Computed values

## Sc2Se3 in C2/c, #15, neutral Se-site vacancy (V(Se)) (site 2 of 2), 30-atom cell, Se-rich
r²SCAN results
formation energy E_f: 3.96 eV

## Co6PtNi2Al3 in C2/m, neutral Co vacancy (next to 4 Al, 4 Co, 3 Ni and 1 Pt), 24-atom cell, from the pure elements
r²SCAN results
remark: doubtful
formation energy E_f: 1.23 eV